First-principles data

| Formula | Symmetry | Case | Method | Remark | Result |
|---|---|---|---|---|---|
| B-Nb2O5 | C2/c | Be on Nb's site | r²SCAN | this charge state isn't settled | on-site magnetic moment of Be in the +2 charge state, integrated over the PAW sphere 0.00 Bohr magnetons; on-site magnetic moment of Be in the 0 charge state, integrated over the PAW sphere -0.01 Bohr magnetons |
| rhombohedral LAO | - | tantalum substituting for lanthanum | r²SCAN | the spin is unsure | number of unpaired spins in charge state +2 0.0; number of unpaired spins in charge state +1 1; number of unpaired spins in charge state 0 2; number of unpaired spins in charge state -1 1; on-site magnetic moment of Ta in the +1 charge state, integrated over the PAW sphere 0.67 Bohr magnetons; on-site magnetic moment of Ta in the 0 charge state, integrated over the PAW sphere 1.32 Bohr magnetons |
| InGaZnO4 | P2/m | vanadium (V, which isn't a vacancy) on Ga's site, Ga and Zn ordered in rows, charge 0, spin 1, about Cs symmetry, nucleus: V with 5 O at 1.89 to 2.14 Å, part of the defect and with the most spin | HSE06 | - | spin-up minus spin-down electron count in the atom's Voronoi cell 1.855 electrons; atomic s spin population ρ_s (PAW sphere) 0.012 electrons; N_p↑ − N_p↓ in the atom's PAW sphere 0.011 electrons; integrated d spin density inside the atomic PAW sphere 1.822 electrons |
| amorphous In-Ga-O with In:Ga = 1:2 | - | In atom (bonded to 5 O; 2.87 Å from the defect) at interstitial H (charge +1; as a hydroxyl; nearest metals Ga at 2.5 Å, In at 2.6 Å, Ga at 2.6 Å, In at 2.7 Å and In at 2.9 Å) | LAK on r²SCAN geometries | such values missed their lab check, which had only other elements; a learned potential made the glass | quadrupole coupling constant C_Q of ¹¹⁵In 218 MHz |
| bulkward diffusion of H at δ-Ni₂Si(100) (Ni termination) | - | axes b < a < c, the most weakly bound atom of an adsorbed layer of 9.6 H atoms/nm² (5 per cell), with the others left on the surface, from its most stable site on the surface to that up to 2.15 Å deep | RPBE on rescaled rev-vdW-DF2 geometries | not checked against measurements; metastable, as a structure with two adatoms bonded lies lower | zero-point-exclusive overall barrier height 1.18 eV |
| clean NiSi(010) surface (indexed in Pnma with b as the shortest axis) | - | surface Ni atom (bonded to H and 5 Si, and to Si of the adsorbate; 0.2 Å above the adsorbate-free surface's top heavy atom) beside intact adsorbed SiH3(NEt2), coverage 0.89 per nm² | RPBE ΔSCF on r²SCAN+rVV10 geometries | its lab check passed, but had no case like this; the thin slab distorts; the surface is metastable, as it has a lower form | ΔE_B(Ni 2p3/2) relative to the substrate line -0.42 eV |
| Ti₂CN | I4₁/amd, #141 | diffusion of titanium-site chromium via titanium vacancies, an ordered alloy | optB86b-vdW on r²SCAN geometries | the same calculation in r2SCAN missed its lab check | activation energy of diffusion at a fixed vacancy concentration 3.96 eV |
| prereaction complex for gas-phase formation of RuH(SiCl₃)(C₆H₆) from Ru(C₆H₆) and SiHCl₃ by oxidative addition (OA) | - | triplet | ωB97X-V | - | length of the Si–H bond that is cleaved in the reaction 1.47 Å; Mayer bond order of the Si–H bond broken in the reaction 0.94; Ru-Si internuclear distance for the bond formed in going from reactants to products 5.38 Å; Ru-Si MBO (bond formed on reaction) 0.00; Ru-H internuclear distance for the bond formed in going from reactants to products 4.33 Å; Ru-H MBO (bond formed on reaction) 0.00 |
| gas-phase dissociative ionization e⁻ + NbPhF4 → NbPhF3 + F⁺ + 2 e⁻ | - | - | r²SCAN-D4//ωB97X-D3(BJ) | not checked against measurements | thermochemical reaction threshold ΔE(0 K) 23.08 eV |
| RhSi | Pnma | Ru migration by the vacancy mechanism, on Rh's site, paired with a vacancy of Rh, axes b < a < c, rich limits set by the pure elements or spontaneous vacancies, ignoring other compounds | PBEsol on r²SCAN geometries | the same calculation in r2SCAN missed its lab check; diffusion in real samples may be far faster | Q with thermal equilibrium vacancies (Rh-rich limit) 5.72 eV; Q with thermal equilibrium vacancies (Si-rich limit) 3.95 eV |
| SiO₂(101) (α-cristobalite, 4.9 single silanols/nm²) | - | band of the bend of CH bonded to two C and Ru (the 2nd highest in wavenumber of 6 such; one mode per cell) at the reacting site before the step O-Ru(C5H5)(CO)2* + H2O → O-Ru(OH)(CO)2* + CpH (earlier: RuCpEt(CO)2 binds at O-H and loses Et as C2H6), 1.6 nm² cell | PBEsol | not checked against measurements | IR band intensity per simulation cell (electric field along the surface normal) 0.0 km/mol |
| substitutional Cl on the Cu site at the coincidence-site-lattice interface between Al-terminated θ-CuAl₂(001) and bilayer graphene | - | one solute atom per 1.08 nm², matched at 3:20 surface cells, rotated by 15°, graphene strained by 3.5% and -0.4% | RPBE+D4 | not checked against measurements; an idealized interface, with no sites tried inside the graphene; its dispersion energy is unsure; its electronic state is unsure; the solute relaxes over 1 Å off that site | segregation energy from its most stable form, off the lattice sites beside an empty Cu site, in bulk CuAl2 (negative if bound) (most stable site) -2.81 eV |
| HfSiO4 | I41/amd | F on O's site next to Si on Hf's site, charge 0, spin 1/2, about C1 symmetry, nucleus: F with 1 Si at 1.62 Å and 1 Hf at 2.43 Å, part of the defect, 2.78 Å from the atom with the most spin | HSE06 | in a test radical the isotropic part was over 25% off the all-electron value | a_iso(¹⁹F) 243 MHz; axial component b of the fluorine-19 hyperfine interaction (A∥ = a_iso + 2b) 20.3 MHz |
| monoclinic gallium(III) oxide | - | complex of magnesium substituting for gallium and iron substituting for gallium, charge 0, spin 2, on the Ga site with 6 O at a mean 2.00 Å and the Ga site with 6 O at a mean 2.00 Å, about C1 symmetry, nucleus: O with 2 Ga at 1.83 to 1.84 Å and 1 Fe at 1.97 Å, 1.97 Å from the atom with the most spin | DD-PBE0 on HSE06 geometries | - | ¹⁷O A_iso -24.0 MHz; ¹⁷O dipolar hyperfine coupling T (A∥ = a_iso + 2T) -3.14 MHz; ¹⁷O quadrupole coupling constant 5.93 MHz; spin-up minus spin-down electron count in the atom's Voronoi cell 0.132 electrons |
| amorphous In-Zn-O with In:Zn = 5:1 | - | O atom (bonded to 4 In; 3.19 Å from the defect) at an O vacancy (charge 0; the missing O was bonded to 3 In; nearest metals In at 1.7 Å, In at 1.8 Å, In at 2.1 Å, In at 3.5 Å and In at 3.8 Å) | r²SCAN | such values missed their lab check; a learned potential made the glass; it may ionize in a larger cell | ¹⁷O QCC (C_Q) 1.86 MHz; electric field gradient asymmetry parameter 0.61 |
| cubic diamond (carbon) | - | complex of a vacancy and a substitutional oxygen dopant, net spin 3 μB at charge -1 and 2 μB at charge -2 | DD-r²SCAN | the spin is unsure; a lower electronic state was found; such values missed their lab check | vertical emission energy for radiative electron capture at charge state -1 0.22 eV; vertical optical ionization energy, electron to the conduction band, initial charge state -2 0.76 eV; vertical luminescence energy for valence-band hole capture, initial defect charge -2 4.83 eV; vertical photoionization energy for hole emission from charge state -1 5.37 eV |